Calculated properties

[N12-SX] Ga4Al2As3Sb3 [P3m1], +1.5% biaxial strain in the (0001) plane: computed band gap Eg = 0.3 eV
[r2SCAN+D3(BJ)] EuRuAs [P4/nmm] (remark: without LO-TO splitting): ω_max(Γ) = 257 1/cm
[PET-OMat-S (machine-learned potential)] ZrCo6P4 [P-6m2], (10-10) plane strained biaxially by +2.4%: volume = 12 Å³ per atom
[PET-MAD-S 1.6 (machine-learned potential)] RuPtAl2 [Fmm2]: enthalpy of formation = -1.0 eV/atom
[r2SCAN+SOC] Li3YAs2 [P-3m1]: harmonic mean of the directional hole effective masses = 0.274 mₑ
[DFT-r2SCAN] ZrSiTe, sheet, +3% uniaxial strain along a shortest lattice vector: mean nearest-neighbour distance = 2.802 angstrom, distance between the outermost atomic planes = 7.002 angstrom, minimum first-shell coordination distance d_min of Si = 2.630 angstrom, longest Si bond length in the first coordination shell = 2.841 angstrom, lateral strain ε_lat (in-plane) = -0.408 %
[DD-RSH-CAM] C6H2B2Cl2O4 [P-1], at 6 GPa: computed band gap Eg = 5.2 eV
[DFT-HSE06] Pb5HgS6 [C2/m], -1.6% biaxial strain in the (001) plane: cell length a = 7.146 angstrom, lattice constant b = 12.20 angstrom, lattice constant c = 7.398 angstrom, D_calc = 7.801 g/cm³, mean nearest-neighbour distance = 2.812 angstrom, minimum first-shell coordination distance d_min of Pb = 2.831 angstrom
[PET-MAD-S 1.6 (machine-learned potential)] Zr3Ta5Si8 [Pm]: softest optical mode frequency at q = 0 (negative if unstable) = 93.56 1/cm
[SG4] Ag4SeO5 [I4/m]: volume = 12 Å³ per atom
[DFT-r2SCAN] TiTaRe3 [Fmm2], P = 20 GPa: longest Ta bond length in the first coordination shell = 2.690 angstrom, volumetric change = -5.862 %
[DFT-HSE06] MnS [P42/mnm] (remark: not the ground state): highest spin moment of any atom = 4.516 μB [experiment: MnS (α, Fm-3m): ordered moment = 5 μB (for Mn, 4.2 K)]
[DFT-r2SCAN] Cd3Zn3Se5Te [P3m1], +1.6% biaxial strain in the (0001) plane: volume = 27 Å³ per atom
[DFT-HSE06] CuCoSnSe4 [Imma], in the CuCoSnS4 lattice: computed minimum direct energy gap = 0.675 eV
[DFT-HSE06] InGaAl3Sb5 [Cm], (001) plane strained biaxially by +1.6%: computed band gap Eg = 1.2 eV
[DFT-HSE06] ZrRhGa [Pnma]: volume = 17 Å³ per atom
[DFT-r2SCAN] V4Mo3Fe [P4/mmm] (remark: doubtful): magnetization M = 0.1 μB per atom
[DFT (LDA)] Fe5Si [P-3m1], (0001) plane strained biaxially by -1%: density of states N(E) averaged over approximately EF ± 0.2 eV = 1.066 states/eV per atom, near-EF spin polarization = 26.34 %, highest spin moment of any atom = 2.247 μB
[MACE-MPA-0 (machine-learned potential)] Mg2Zn3Se2O3 [P1]: volume = 16 Å³ per atom
[SCAN0] Zn2HgSSe2 [Cmc21]: computed minimum direct energy gap = 2.534 eV
[SCAN+rVV10] Sr2PdH4 [I4/mmm]: volume = 15 Å³ per atom
[DFT (LDA)] ScAuIn5 [P4/mmm], uniaxial strain ∥ [001]: -1%: density of states N(E) averaged over approximately EF ± 0.2 eV = 0.449 states/eV per atom
[DFT-r2SCAN] MoAsF6 [R-3]: magnetization M = 0.4 μB per atom
[DFT (LDA)] Mg2YPO6 [R3]: conduction-band effective mass = 1.22 mₑ